Simulation summary

compound, system, functional, remark, oxygen-17 quadrupolar coupling C_Q [MHz]
a-InGaZnO4 (cooling rate 3 K/ps), "O atom (bonded to 1 In and 2 Ga; to 2 In and 2 Ga without the defect; 3.87 Å from the defect) at interstitial H (charge -1; as a hydroxyl; nearest metals Ga at 2.4 Å, Ga at 2.4 Å, In at 2.6 Å, In at 2.7 Å and In at 2.9 Å)", HSE06 on r2SCAN geometries, "such values missed their lab check; a learned potential made the glass; metals trap two of the electrons, and in HSE06 such forms are almost never as stable as charge +1", -4.71